{"compound": "fluorinated m-HfO₂(-111) at a coverage of 18.3 F atoms nm⁻²", "system": "Cl atom (bonded to Ti; one of 3 alike) of intact adsorbed TiCl4, surface coverage 0.76 nm⁻²", "method": "r²SCAN on r²SCAN+rVV10 geometries", "remark": "the surface is metastable, as it has a lower form; partly dissociated, with a bond stretched by over 18%; a bond of the surface opens", "Bader charge on Cl in the ground state [e]": -0.45, "QTAIM charge of Cl in the presence of the core hole, including the hole's charge [e]": 0.14, "increase in the adsorbate's Bader electron population with the core hole (an overestimate of the charge transfer)": 0.15, "CLS_max − CLS_min for Cl 2p3/2 over like atoms (initial state) [eV]": 0.13}
{"compound": "(0001)-oriented α-Al₂O₃ with its surface hydroxylated to 15.3 bridging OH per nm²", "system": "Cl atom (bonded to W; accepting an H bond from O) of intact adsorbed WOCl4, surface coverage 0.73 nm⁻²", "method": "r²SCAN on r²SCAN+rVV10 geometries", "remark": "a bond of the surface opens", "Bader charge on Cl in the ground state [e]": -0.64, "QTAIM charge of Cl in the presence of the core hole, including the hole's charge [e]": 0.04, "increase in the adsorbate's Bader electron population with the core hole (an overestimate of the charge transfer)": 0.15}